DFT results

Compound	Space group	Case	Functional	Remark	Result
Fe6Co5Ni	P-3m1	-	DFT (r2SCAN)	-	formation energy -0.19 eV per atom
Sc3MnRu2	P4/mmm	-	DFT-PBEsol	-	volume 16.3 Å³ per atom
D019 Ti3In	-	Ga_In defect, 1 out of 6	DFT (r2SCAN)	-	substitution energy -0.54 eV
Hf3ZrS8	-	Te_S defect (next to 2 Hf and 1 Zr) in a sheet, 1 out of 24	hybrid DFT (HSE06)	-	lattice constant a 7.303 Å; height between the outermost atoms 3.401 Å; mean distance from the doped site to its 3 nearest neighbours 2.894 Å; change in area per atom 0.677 %
Ti4InGeN2	P-6m2	(11-20) surface plane, 6.0 Å thick film	DFT (r2SCAN)	-	surface energy 1.89 J/m²
CaLaPd5As2	P4/mmm	Pd_i⁰ defect, 36-site supercell	DFT (r2SCAN)	-	density of states within about 0.4 eV of the Fermi level 0.353 states/eV per atom
Cd6SnO8	Fm-3m	v_O⁰ defect (6-fold site), 30-site supercell	DFT (r2SCAN)	-	mean outward shift of the defect site's first shell of neighbours -0.040 Å; largest shift of a host atom 0.042 Å
layered LiRhO2	R-3m	(11-20) surface plane, 9.1 Å thick film	N12-SX	-	calculated band gap 1.10 eV
Zr2Ni4ZnAl	P-3m1	(10-10) surface plane, 14.1 Å thick film	DFT-PBEsol	-	work function 3.86 eV
Sr3Nb4O12	Im-3	v_Nb⁰ defect, 38-site supercell	DFT (r2SCAN)	-	mean outward shift of the defect site's first shell of neighbours 0.131 Å; largest shift of a host atom 0.362 Å
MgCdZn2O4	Pm	N_O defect (next to 2 Cd, 1 Mg and 1 Zn), N doping level: 12.5%	DFT (r2SCAN)	-	lattice constant a 5.396 Å; lattice constant b 3.260 Å; lattice constant c 5.898 Å; mean distance from the doped site to its 4 nearest neighbours 2.071 Å; change in volume per atom 0.651 %
Sc5IrNi4	P4/mmm	-	vdW-DF2	doubtful: it includes the strain energy of another functional's geometry	formation energy -0.69 eV per atom
La3MnGaSe7	P6_3	Cl_Se defect (site 2 of 3), 1 out of 28	r²SCAN+rVV10	not the ground state	net spin moment of the cell 19 μB; largest spin moment on one atom 4.434 μB
ScFe2SnO6	R3	Bi substituting for Sn, 1 in 4	hybrid DFT (HSE06)	doubtful: it includes the strain energy of another functional's geometry	substitution energy 1.50 eV
Ru4Rh3Co5	P3m1	Pd_Ru defect (site 1 of 4), Pd doping level: 8.33%	DFT (r2SCAN)	-	density of states within about 0.4 eV of the Fermi level 1.046 states/eV per atom; spin polarisation near the Fermi level -7.59 %; net spin moment of the cell 32.29 μB; largest spin moment on one atom 2.078 μB
Cd7STe6	R3m	Al_Cd defect (site 5 of 7), 1 out of 21	hybrid DFT (HSE06)	-	calculated widest gap near the Fermi level 1.024 eV; calculated gap between filled and empty levels 0.000 eV